r2SCAN+rVV10 predicts that Tl2NbBr4F2 (#139) has a ⟨μ_spin(Nb)⟩ including induced moments of 1 μB.
r²SCAN predicts that Fe2NbGa (P4/mmm) has a ⟨μ_spin(Fe)⟩ including induced moments of 1.78 μB.
r²SCAN gives V3CrIr4 (#65) a ⟨μ_spin(Cr)⟩ including induced moments of 1.94 μB.
r2SCAN+U gives Ba3Mn2TaO9 (#12) a ⟨μ_spin(Mn)⟩ including induced moments of 3.5 μB.
r2SCAN+U+rVV10 predicts that CoMnBr4 (#12) has a ⟨μ_spin(Co)⟩ including induced moments of 3 μB and a ⟨μ_spin(Mn)⟩ including induced moments of 5 μB.
r²SCAN gives V2Fe2Au (#127) a ⟨μ_spin(V)⟩ including induced moments of 1.76 μB and a ⟨μ_spin(Fe)⟩ including induced moments of 2.21 μB.
r²SCAN predicts that wurtzite manganese(II) oxide has a ⟨μ_spin(Mn)⟩ including induced moments of 4.81 μB.
r²SCAN gives NaGdHgF6 (#143) a ⟨μ_spin(Gd)⟩ including induced moments of 7 μB.